First-principles data

Q: What does HSE06 give for AlAuTi(110) surface (F-43m, #216) (8.5 Å film) (remark: doubtful: it includes the strain energy of another functional's geometry)?
A: The surface energy is 1.97 J/m².

Task: estimate the r²SCAN+SOC result for the (101) surface of RhPt (P4/nmm) (10.2 Å film) (remark: doubtful: it includes the strain energy of another functional's geometry).
Answer: surface energy 2.24 J/m²

Q: What does HSE06 give for NaAsS2(001) surface (C2/c, #15) (13.7 Å film)?
A: The surface energy is 0.11 J/m².

Q: What does SevenNet-0 (machine-learned potential) give for BiIr2O6(11-20) surface (P-31m, #162) (7.9 Å film) (remark: not the ground state)?
A: The surface energy is 0.92 J/m².

Task: estimate the MEAM (force field) result for Y2Mg3(110) surface (P4/mmm, #123) (5.3 Å film).
Answer: surface energy 1.06 J/m²

Q: What does rVV10 give for GaMgAs(001) surface (C2, #5) (7.5 Å film)?
A: The surface energy is 0.42 J/m².

Task: estimate the HSE06 result for Ni3GeSi2(001) surface (P2_1/m, #11) (7.9 Å film) (remark: doubtful: it includes the strain energy of another functional's geometry).
Answer: surface energy 1.90 J/m²

Q: What does HISS give for the (110) surface of Mo2RhNi (Pmmm) (8.8 Å film) (remark: doubtful: it includes the strain energy of another functional's geometry)?
A: The surface energy is 2.82 J/m².

Task: estimate the MS-PBEl result for AlOsMoLi(110) surface (F-43m, #216) (6.4 Å film) (remark: doubtful: it includes the strain energy of another functional's geometry).
Answer: surface energy 2.48 J/m²

Task: estimate the PBEsol result for NbZrSb(100) surface (Pnma, #62) (3.7 Å film).
Answer: surface energy 2.05 J/m²

Task: estimate the LDA result for Sn2Pb2S3Se(10-10) surface (R-3m, #166) (4.8 Å film) (remark: doubtful: it includes the strain energy of another functional's geometry).
Answer: surface energy 0.40 J/m²

Task: estimate the PBEsol result for GaCu2Ni3(11-20) surface (P-3m1, #164) (7.9 Å film).
Answer: surface energy 1.95 J/m²